formula & symmetry & system & functional & remark & result \\
\hline
amorphous Si2N2O with 1.7 NH2, 3.4 OH and 3.4 NH per nm² & - & reaction O-H* + MoCl5 → O-MoCl4* + HCl at a full inhibitor layer of (dimethylamino)trimethylsilane (bound by SiMe3(NMe2) + H* → SiC3H9* + C2H7N; 2.5 per nm²), less one molecule per cell,, 1.18 nm² cell, gas at 10 Pa & transition-state theory on r²SCAN+rVV10 & not checked against measurements; an unconfirmed saddle; its edge-sharing tetrahedra may be unusually reactive; one patch of a glass that a learned potential made; the slab has a lower form; with estimated vibrations & log10(net TOF / s⁻¹) at 250 °C, without competing reactions -1.9; log10(net TOF / s⁻¹) at 400 °C, without competing reactions -2.3; log10(net TOF / s⁻¹) at 550 °C, without competing reactions -2.4 \\
In-Ga-Zn oxide (amorphous, 1:1:2 metal atomic ratio) & - & Ga atom (bonded to 4 O; 3.11 Å from the defect) at an O vacancy (charge +2; the missing O was bonded to 1 In, 1 Ga and 2 Zn; nearest metals Zn at 1.8 Å, In at 2.3 Å, Zn at 2.5 Å, Zn at 3.0 Å and Ga at 3.1 Å) & r²SCAN & not checked against measurements; a learned potential made the glass; includes a lasting rearrangement of the glass; without the cell's charged background, about 0.2 eV higher per unit of positive charge; with the core hole its sign may differ & Ga 1s XPS binding energy shift (initial-state approximation) referenced to the mean of all Ga sites in the defect-free film 0.02 eV; initial-state Ga 1s core-level binding energy shift relative to the same atom in the defect-free structure 0.22 eV \\
[ZrCl₂(OH)₃(H₂O)]− in water & - & octahedral, S = 0 & ωB97M-V/SMD//B3LYP-D4 with 12 explicit outer waters & - & total charge on the outer waters from IAO population analysis -0.21 e \\
TaN (tantalum(III) nitride) & P-6m2 & WC structure, under uniaxial tensile stress along [10-10] & r²SCAN & - & true tensile stress at 1% strain 5.80 GPa; true tensile stress at 2.5% strain 14.4 GPa; true tensile stress at 5% strain 27.7 GPa; true tensile stress at 7.5% strain 39.2 GPa; true tensile stress at 10% strain 49.0 GPa; true tensile stress at 12.5% strain 56.8 GPa \\
amorphous Ga2O3 & - & O atom (bonded to 3 Ga; to 4 Ga without the defect; 3.52 Å from the defect) at interstitial H (charge -1; as a hydroxyl; nearest metals Ga at 2.0 Å, Ga at 2.5 Å, Ga at 2.5 Å, Ga at 3.1 Å and Ga at 3.7 Å) & r²SCAN & not checked against measurements; a learned potential made the glass; metals trap two of the electrons, and in HSE06 such forms are almost never as stable as charge +1; without the cell's charged background, about 0.2 eV higher per unit of positive charge; with the core hole its sign may differ & O 1s XPS binding energy shift (initial-state approximation) referenced to the mean of all O sites in the defect-free film -0.55 eV; initial-state O 1s core-level binding energy shift relative to the same atom in the defect-free structure -0.13 eV \\
hydroxylated α-Al2O3(0001), with 15.3 bridging OH per nm² & - & reaction O-H* + AlMe2(OiPr) → O-AlMe2* + iPrOH (first ligand exchange), 1.37 nm² cell & RPBE//r²SCAN+rVV10 & not checked against measurements & energy change on reactant adsorption (adsorbed minus separated) -0.58 eV; ΔE from infinitely separated reactants to infinitely separated products -0.03 eV; ΔE_rxn (separated reactants → separated products, best site found) -0.31 eV; energy change on going from infinitely separated reactants to surface-bound products, before any desorb -0.32 eV; E_des of the gas-phase product 0.29 eV \\
GaAl₇N₈ & Cm & O(N) center, chemically ordered alloy, 4b position with a first shell of 3 Al and 1 Ga at a mean radius of 1.90 Å, each μ fixed at its elemental-phase value & HSE & a lower state may be missing; not checked against measurements & formation energy (EF = Eg/2) -2.21 eV; defect charge state q (EF at midgap) 1 e; E_f(q = +1, EF = E_VBM) -4.82 eV; E_f(q = -1, EF = E_VBM) 4.25 eV \\
gas-phase dissociative electron attachment e⁻ + AcOEt → CH3C(O)OCH2⁻ + CH3 & - & parent molecule: ethyl acetate & r²SCAN-D4//ωB97X-D3(BJ) & not checked against measurements & thermochemical onset at 0 K 3.05 eV \\
α-quartz SiO2 & P3221 & Fe migration by the interstitial mechanism, path: the lowest for long-range travel along one line, charge +1 & HSE & the supercell may bias an open shell's anisotropy; not checked against measurements & strain derivative of the migration barrier for biaxial strain in the (001) plane (tensile positive) 18 meV/%; (∂Em/∂ε)_min over orientations, uniaxial stress along [100], tension positive -5 meV/%; highest change in migration barrier per unit tensile strain over all orientations, uniaxial stress along [100] 32 meV/% \\
surface vacancy on fcc Rh(210) & - & supercell enlarged to 180 sites, unreconstructed & GGA-PBEsol & the same calculation in r2SCAN missed its lab check on pure metals' adatoms; this ideal face wouldn't be stable in equilibrium & migration barrier along [001] 1.25 eV; migration barrier across [001] 1.25 eV \\
GaN (gallium mononitride) & - & Va(Ga)–Al(Ga) center, charge -1, spin 1, about C1 symmetry, nucleus: Ga with 4 N at 1.92 to 1.96 Å, 1.92 Å from the atom with the most spin, the 3rd highest in isotropic coupling's size of 3 such & PBEsol on HSE06 geometries & - & ⁶⁹Ga quadrupolar coupling constant CQ 10.5 MHz; net spin within the atom's Voronoi cell -0.001 electrons \\
H₂O bound to hydroxylated bixbyite-phase Y₂O₃(111), areal density of bridging OH 3.1/nm² & - & non-dissociative adsorption, θ = 0.52 nm⁻² & rev-vdW-DF2//r²SCAN+rVV10 & not checked against measurements; at best metastable, as a reacted form is lower in r2SCAN+rVV10; a bond of the surface opens & adsorption energy E_ads (negative = exothermic) -0.98 eV \\